non-crystalline HfSiO<sub>4</sub>, one Kr atom by rev-vdW-DF2 on r2SCAN+rVV10 geometries (remark: not checked against measurements; a learned potential made the glass; in some cells the top is approximate, as no saddle converged) → median E<sub>a</sub> for permeation (highest transition state on the easiest route through the glass vs. the free gas, n = 5 cells) 2.75 eV, migration barrier from the lowest-energy site to the highest saddle point on the most favorable path through the glass, median across 5 simulation cells 2.45 eV
substrate-free ZrO<sub>2</sub> film with a thickness of 8 cation layers, cut parallel to the (011) plane of the polar Pca21 crystal, polar c direction, ε<sub>∥</sub> = -1.5% (biaxial), each 37 Å² cell carrying 1 extra OH⁻ on its positive surface and 1 extra H⁺ on its negative surface by one-shot HSE06 on r2SCAN+rVV10 orbitals and geometries (remark: not checked against measurements; rough, as the bare film leaves this phase) → ΔE<sub>rxn</sub> per pair of charges added to the faces (clean-slab reference, H<sub>2</sub>O consumed, exothermic if negative) -0.482 eV
substitutional Si on the S site in freestanding 1T-SnS<sub>2</sub> monolayer by rev-vdW-DF2 (remark: the same atoms are lower as another defect; such values missed their lab check) → (+1/+2) thermodynamic transition level above the valence band edge 0.35 eV, (+1/+2) thermodynamic transition level below the conduction band edge 1.14 eV, Fermi-level position of the +2/+1 charge-state transition, with the vacuum level as zero -6.60 eV
amorphous Ga<sub>2</sub>O<sub>3</sub> (a-Ga<sub>2</sub>O<sub>3</sub>), O atom (neighbours Ga at 1.84 Å (which has 4 O), Ga at 1.84 Å (4 O), Ga at 2.00 Å (5 O)), pristine structure from quench run 4 by r2SCAN ΔSCF (remark: not checked against measurements; a learned potential made the glass) → E<sub>B</sub>(O 1s) − ⟨E<sub>B</sub>(O 1s, defect-free film)⟩ 0.13 eV
dissociative electron attachment to gas-phase InHI<sub>2</sub> yielding InHI⁻ + I by B2GP-PLYP-D3(BJ)//ωB97X-D3(BJ) (remark: not checked against measurements) → E<sub>th</sub> (thermochemical, 0 K) 0.53 eV
reduced-density amorphous InGaZnO<sub>4</sub> (ρ = 5.24 g cm⁻³), Zn atom (bonded to 4 O; 3.52 Å from the defect) at interstitial H (charge -1; as H on metal; nearest metals In at 1.9 Å, In at 2.1 Å, Ga at 3.1 Å, Ga at 3.1 Å and Zn at 3.4 Å) by LAK on r2SCAN geometries (remark: such values missed their lab check; a learned potential made the glass; usually not the lowest form at this charge) → zinc-67 quadrupolar coupling C_Q 21.5 MHz
amorphous multicomponent oxide with In, Ga and Zn cations in a mole ratio of 2:1:2, O atom (bonded to 3 In and 1 Zn; 3.34 Å from the defect) at interstitial H (charge -1; as a hydroxyl; nearest metals Zn at 2.4 Å, Zn at 2.4 Å, Zn at 2.6 Å, In at 2.9 Å and In at 3.0 Å) by DFT (r2SCAN) (remark: such values missed their lab check; a learned potential made the glass; it may ionize in a larger cell; metals trap two of the electrons, and in HSE06 such forms are almost never as stable as charge +1; includes a lasting rearrangement of the glass) → oxygen-17 quadrupolar coupling C_Q -2.15 MHz, quadrupole asymmetry parameter η 0.78
amorphous Si3N4 with 4.3 NH2 and 4.3 NH per nm², reaction [C2F3O2]* + Ru(tmm)(CO)3 → [C2F3O2]Ru(tmm)(CO)2* + CO (Ru(tmm)(CO)3 = tricarbonyl(trimethylenemethane)ruthenium) at a full inhibitor layer of CF3COOH (bound by CF3COOH + NH2* → C2O2F3* + NH3; 3.4 per nm²), less one molecule per cell,, 1.16 nm² cell by r2SCAN+rVV10 (remark: an unconfirmed saddle; one patch of a glass that a learned potential made; the slab has a lower form) → Bader charge of the reacting O atom at the transition state -1.20 e, Bader charge of the reacting Ru atom at the transition state 0.88 e, Bader charge of the reacting C atom at the transition state 1.16 e
non-crystalline Hf<sub>2</sub>Si<sub>2</sub>O<sub>5</sub>N<sub>2</sub>, reaction Hf-N + NH3 → Hf-NH2 + H-N of one molecule with one Hf-N bond, typical-bond average, N = 3 by PBE0-D3(BJ) on r2SCAN+rVV10 geometries (remark: the same calculation in r2SCAN+rVV10 missed its lab check on reaction energies; a learned potential made the glass; the search is unsure in glasses with a metal; at some sites the attacked bond doesn't fully break; at some sites it includes a lasting rearrangement of the glass) → energy change on reaction, starting from the free gas and the gas-free glass (negative when favoured) 0.29 eV
amorphous In-Ga-Zn oxide (In:Ga:Zn = 2:1:1), Ga atom (bonded to 4 O at 1.84 to 1.93 Å), defect-free, quenched sample 6 by DFT (r2SCAN) (remark: such values missed their lab check; a learned potential made the glass) → nuclear quadrupole coupling constant C_Q of ⁷¹Ga 21.3 MHz, quadrupole asymmetry parameter η 0.82
ZnO (P63mc) with In on 2.78% of the Zn sites (1.2×10²¹ cm⁻³), periodic array of neutral dopants, at the undoped r2SCAN lattice, no spin-orbit coupling by LAK on r2SCAN geometries (remark: not checked against measurements) → Fermi level relative to the conduction band minimum in the rigid-band model of the undoped host with the same number of electrons 1.181 eV, rigid-band density of states at the Fermi level of the undoped host at the same electron concentration 2e+21 per eV per cm³
loss of one H atom from adsorbed N(CH<sub>3</sub>)<sub>2</sub> to the Al/Ir-terminated IrAl(110) surface, leaving CH<sub>3</sub>NCH<sub>2</sub>* and H* by RPBE//rev-vdW-DF2 → activation barrier relative to the adsorbed reactant 0.48 eV
polar orthorhombic (Pca21) HfO2 with uncompensated vacancies on 1.56% of the O sites, (111) film at +2% biaxial strain, Hf32O63 cell, lowest unconstrained path found for polarization reversal in 32 formula units by r2SCAN+rVV10 (remark: the saddle is unconfirmed) → volume per cation site at the transition state 33.46 Å^3, calculated electronic band gap (at the transition state) 2.05 eV
hydroxylated (0001) face of hexagonal La<sub>2</sub>O<sub>3</sub> at an areal OH density of 10.0 nm⁻², reaction BuSH → SBu* + H* (by S-H scission; BuSH = butanethiol), cell footprint 1.20 nm², gas pressure set to 10 Pa by transition-state theory on ωB97M-V//r2SCAN+rVV10 (remark: r2SCAN+rVV10 missed its lab check on sticking probabilities; includes a rearrangement of the surface; no saddle was found; the product can fall back, so it assumes a further step that takes 1 s; the slab has a lower form; the surface has many forms, and lower ones may exist; with estimated vibrations) → log10 of the net rate per site in s⁻¹ at 150 °C, for this reaction in the absence of competing ones 0.0, log10 of the net rate per site in s⁻¹ at 250 °C, for this reaction in the absence of competing ones -2.6, log10 of the net rate per site in s⁻¹ at 350 °C, for this reaction in the absence of competing ones -4.3, log10 of the net rate per site in s⁻¹ at 450 °C, for this reaction in the absence of competing ones -5.5
wurtzite ZnO with Mg on 58.3% of the cation sites, stress-free, one quasi-random Mg28Zn20O48 cell, single domain by DFT (r2SCAN) (remark: the same calculation in r2SCAN+rVV10 missed its lab check) → piezoelectric modulus d<sub>33</sub> 17.5 pm/V, piezoelectric modulus d<sub>31</sub> -7.6 pm/V, piezoelectric modulus d<sub>15</sub> -8.8 pm/V, piezoelectric strain coefficient d33,f of a laterally clamped film, along c 8.73 pm/V
Na on Mo's site in free-standing monolayer 2H-MoS2 by r2SCAN+rVV10 + SOC (remark: such values missed their lab check) → (0/+1) thermodynamic transition level above the valence band edge 0.00 eV, (0/+1) thermodynamic transition level below the conduction band edge 1.73 eV, Fermi-level position of the +1/0 charge-state transition, with the vacuum level as zero -6.12 eV, (-1/0) thermodynamic transition level above the valence band edge 0.88 eV, (-1/0) thermodynamic transition level below the conduction band edge 0.85 eV, Fermi-level position of the 0/-1 charge-state transition, with the vacuum level as zero -5.25 eV
elementary step *HCl → *Cl + *H on the Si-terminated tetragonal MoSi<sub>2</sub>(112) surface by r2SCAN+rVV10//rev-vdW-DF2 (remark: not checked against measurements) → ΔE<sub>r</sub> (each adsorbed species calculated separately) -1.94 eV
F-43m 3C-SiC with 1.56% As occupancy of the C site (7.6×10²⁰ cm⁻³), periodic dopants in charge state q = 0, undoped lattice parameters from r2SCAN, w/o SOC by TASK on r2SCAN geometries (remark: the same calculation in HSE06 missed its lab check; the Fermi level is uncertain) → E<sub>F</sub> relative to the VB edge 2.298 eV
rutile germania (P4<sub>2</sub>/mnm, no. 136), Ag replacing Ge, charge-state-specific ground-state geometry by DD-r2SCAN (remark: not checked against measurements) → relaxation volume for q = +1, E<sub>F</sub> at the VBM 4.9 Å^3, trace of the relaxation volume tensor for q = +1, E<sub>F</sub> at the CBM 13.2 Å^3, rate of change of the formation energy with equibiaxial tensile strain in (001), charge +1, Fermi level at the top of the valence band -68 meV/%, strain coefficient of the formation energy for uniaxial stress along [100], tension positive, charge state q = +1, E<sub>F</sub> = VBM -18 meV/%
pristine TiN(100), reaction [C4H10N]* + Ru(tmm)(CO)3 → [C4H10N]Ru(tmm)(CO)2* + CO (Ru(tmm)(CO)3 = tricarbonyl(trimethylenemethane)ruthenium) at a full inhibitor layer of butylamine (bound by BuNH2 → C4H10N* + ½ H2; 5.6 per nm²), less one molecule per cell,, 1.78 nm² periodic slab model by optB88-vdW//r2SCAN+rVV10 (remark: not checked against measurements; a higher saddle may lie on the way; a spectator ligand has slipped on or left its metal; an unconfirmed saddle) → transition-state energy relative to the separated reactants 1.54 eV
clean Ge(100)-p(2×2) with buckled dimers, surface Ge atom (bonded to 3 Ge, and to C of the adsorbate; 0.4 Å below the adsorbate-free surface's top heavy atom) beside reacted AlMe2Cl (split into CH3AlCl (on Ge) and CH3 (on Ge)), adsorption density 0.78 nm⁻² by r2SCAN+rVV10 (remark: other products may be lower) → smallest bonded Ge–Ge distance 2.46 angstrom, Ge-Ge bond length (max) 2.51 angstrom, surface–adsorbate Ge–C bond length 1.96 angstrom
atomic oxygen on Cu(111), O coverage 2.0 atoms/nm², lowest-energy site by rev-vdW-DF2 (remark: this method missed its lab check on pure metals) → O adsorption energy E<sub>ads</sub> referenced to gas-phase H<sub>2</sub>O minus H<sub>2</sub> (negative values are exothermic) 0.67 eV
clean stepped Si(001)-2×1 with rebonded SB steps, reaction BH3(g) → BH2* + H* (dissociative adsorption) at the two atoms of the upper terrace's last dimer (bare Si and bare Si), 4.73 nm² simulation cell by r2SCAN+rVV10 (remark: not checked against measurements; the steps were kept buckled, though a level form with spins is lower in some methods) → adsorption energy prior to reaction, negative for binding -2.12 eV, reaction energy with the separated reactants as the zero of energy, to the product -2.05 eV
tungsten-doped R3m InGaZnO<sub>4</sub> with a dopant concentration of 3.1×10²¹ cm⁻³ (25% of the indium sites), non-SOC calculation, crystal with distinct Ga and Zn layers, ordered array of charge-neutral dopants, undoped lattice constants from r2SCAN by HSE06 on r2SCAN geometries (remark: not checked against measurements; dopant states pin the Fermi level, so the carrier count is an estimate) → dopant-induced VB edge shift (host-core reference) -0.029 eV, valence-band-edge spectral weight after doping 98 %, atom-projected weight of W at the valence band edge E<sub>V</sub> 0.2 %, VBM spin splitting (minority − majority) 0.009 eV, E<sub>C</sub>(doped) − E<sub>C</sub>(undoped) with the host cores aligned 0.269 eV, conduction-band-edge spectral weight after doping 65 %